Simulation summary

At the hybrid DFT (HSE06) level, MnGeO$_{2}$ [Cmc2$_{1}$] (+1% biaxial strain in the (010) plane) shows a magnetic moment per atom of 0.00 μB/atom. At the DFT-PBEsol level, IrFeZr$_{2}$ [P4/mmm] shows a magnetic moment per atom of 0.20 μB/atom. According to PBEsol+SOC, Co$_{3}$FeSi$_{2}$ [C2/m] has a magnetic moment per atom of 0.69 μB/atom. At the DFT (LDA) level, MnCo3Al2 [P-3m1] shows a magnetic moment per atom of 0.68 μB/atom. At the DFT-PBEsol level, Fe3RuNi8 [C2/m] shows a magnetic moment per atom of 1.12 μB/atom. According to DFT-PBEsol, GaCo$_{2}$Mn$_{4}$Si [P$\bar{4}$m2] (+1.2% biaxial strain in the (001) plane) (remark: doubtful) has a magnetic moment per atom of 0.63 μB/atom. At the HSE06+D3(BJ) level, VTi$_{2}$SSe$_{5}$ [P3m1] (remark: doubtful: the run may have ended in a false, metastable or unconverged electronic or spin state) shows a magnetic moment per atom of 0.12 μB/atom. According to MVS, Ni$_{2}$PdPtCo$_{4}$ [Cmmm] (at 10 GPa) has a magnetic moment per atom of 1.26 μB/atom. At the DFT-PBEsol level, Al4MnPd5 [P4/mmm] (remark: not the ground state) shows a magnetic moment per atom of 0.43 μB/atom. According to B1WC, C$_{10}$H$_{14}$FeN$_{4}$O$_{12}$ [P$\bar{1}$] has a magnetic moment per atom of 0.10 μB/atom. At the DFT-PBEsol level, Ni$_{7}$Hf [P$\bar{6}$m2] (+1.2% shear strain between [1-100] and [0001]) shows a magnetic moment per atom of 0.15 μB/atom. According to DFT (r2SCAN), Cu$_{2}$Ru$_{2}$Co$_{3}$ [C2/m] (on the lattice of Co3Ni2Cu2) has a magnetic moment per atom of 0.90 μB/atom. At the DFT-PBEsol level, TaMnBa$_{2}$O$_{6}$ [Fm$\bar{3}$m] shows a magnetic moment per atom of 0.40 μB/atom. According to MS1, MnCo [Pm-3m] (+3% uniaxial strain along [001]) has a magnetic moment per atom of 2.04 μB/atom. According to HISS, Fe$_{2}$As$_{2}$O$_{7}$ [P2$_{1}$/c] has a magnetic moment per atom of 0.73 μB/atom. According to DFT-PBEsol, UNiGa [P-62m] has a magnetic moment per atom of 0.58 μB/atom. In experiments on it, the saturation moment per atom is 0.433 μB (single crystal, along c). According to DFT (LDA), Pd$_{2}$Ir$_{2}$Co [I4/mmm] has a magnetic moment per atom of 0.21 μB/atom. At the DFT (LDA) level, Ba3HfTiMnO9 [P3m1] shows a magnetic moment per atom of 0.20 μB/atom. According to SCAN+rVV10, MgNi$_{8}$ [I4/mmm] (on the lattice of Ni8Al) has a magnetic moment per atom of 0.51 μB/atom. According to AM05, TaFeSr$_{2}$O$_{6}$ [Fm$\bar{3}$m] has a magnetic moment per atom of 0.48 μB/atom. According to PBEsol+SOC, GaCoMnTi [F$\bar{4}$3m] has a magnetic moment per atom of 0.23 μB/atom. According to DFT-PBEsol, Fe$_{3}$Nb [Pm$\bar{3}$m] has a magnetic moment per atom of 0.71 μB/atom. At the DFT-PBEsol level, Pt$_{5}$CrP [P4/mmm] (spins up-up-down) shows a magnetic moment per atom of 0.15 μB/atom. At the DFT (LDA) level, Cr$_{2}$HgO$_{4}$ [I4$_{1}$/amd] shows a magnetic moment per atom of 0.00 μB/atom.